DFT results

[r2SCAN+U] FeAlTeO6 in P-31c, at 300 K: lattice thermal conductivity = 12 W/(m K), isotopically pure lattice thermal conductivity = 12 W/(m K), lattice thermal conductivity in 100 nm grains = 7.6 W/(m K), lattice thermal diffusivity = 4.3 mm²/s, isochoric heat capacity = 2.82 MJ/(m³ K), heat capacity weighted anharmonic linewidth percent of frequency = 0.98
[r²SCAN] rhombohedral Ca3IrO6 in R-3, No. 148, T = 300 K: lattice thermal conductivity (a) = 7.7 W/(m K), lattice thermal conductivity (b) = 7.7 W/(m K), lattice thermal conductivity (c) = 7.1 W/(m K)
[r²SCAN] orthorhombic CdBeSe2 in Pna21, No. 33, T = 300 K: lattice thermal conductivity (a) = 6.1 W/(m K), lattice thermal conductivity (b) = 7.1 W/(m K), lattice thermal conductivity (c) = 6.7 W/(m K)
[r²SCAN] MgSbF5 in P21/c, at 300 K: lattice thermal conductivity = 1.9 W/(m K), isotopically pure lattice thermal conductivity = 1.9 W/(m K), lattice thermal conductivity in 100 nm grains = 1.7 W/(m K), lattice thermal diffusivity = 0.72 mm²/s, isochoric heat capacity = 2.58 MJ/(m³ K), heat capacity weighted anharmonic linewidth percent of frequency = 4.7
[r2SCAN+U] tetragonal FeGeMoO6 in P42nm, No. 102, T = 300 K: lattice thermal conductivity (a) = 14 W/(m K), lattice thermal conductivity (b) = 14 W/(m K), lattice thermal conductivity (c) = 14 W/(m K)
[r2SCAN+rVV10] trigonal WSeS in P-3m1, No. 164, T = 600 K: lattice thermal conductivity = 35 W/(m K), isotopically pure lattice thermal conductivity = 38 W/(m K), lattice thermal conductivity in 100 nm grains = 16 W/(m K), lattice thermal diffusivity = 17 mm²/s, isochoric heat capacity = 2.08 MJ/(m³ K), heat capacity weighted anharmonic linewidth percent of frequency = 0.40
[r²SCAN] orthorhombic CaSF in Cmce, No. 64, T = 300 K: lattice thermal conductivity = 3.7 W/(m K), isotopically pure lattice thermal conductivity = 3.7 W/(m K), lattice thermal conductivity in 100 nm grains = 3.1 W/(m K), lattice thermal diffusivity = 1.7 mm²/s, isochoric heat capacity = 2.16 MJ/(m³ K), heat capacity weighted anharmonic linewidth percent of frequency = 2.6
[r²SCAN] rhombohedral MgCdS2 in R-3m, No. 166, T = 300 K: lattice thermal conductivity = 2.8 W/(m K), isotopically pure lattice thermal conductivity = 2.8 W/(m K), lattice thermal conductivity in 100 nm grains = 2.2 W/(m K), lattice thermal diffusivity = 1.4 mm²/s, isochoric heat capacity = 2.03 MJ/(m³ K), heat capacity weighted anharmonic linewidth percent of frequency = 4.8